orthorhombic K2Se3(110)/wurtzite-stannite Cu2MgSiSe4(010)
functional: r2SCAN+rVV10
work of separation: 0.40 J/m²
shortest distance across: 2.38 Å
interface dipole: -1.04 eV

Co in place of Ni at the interface of NiGe(101) on Ge(111), 1.79×10¹⁴ per cm²
functional: HSE06
remark: an idealized interface; the same calculation in r2SCAN failed its lab check
segregation energy (from the interior of NiGe): -0.18 eV

Si(001)–V3Ir interface
functional: r2SCAN with HSE06 band edges
remark: this method failed its lab check
electron barrier: 0.58 eV
hole barrier: 0.53 eV

tetragonal MgH2(100)/orthorhombic RuGa2(111)
functional: r2SCAN+rVV10 with HSE06 band edges
valence offset (film less substrate): -3.62 eV
conduction offset (film less substrate): 0.67 eV